First-principles data

In₂Ga₂STe₃ (P3m1, #156)
functional: HLE17
orientationally averaged effective hole mass (harmonic average): 0.311 m₀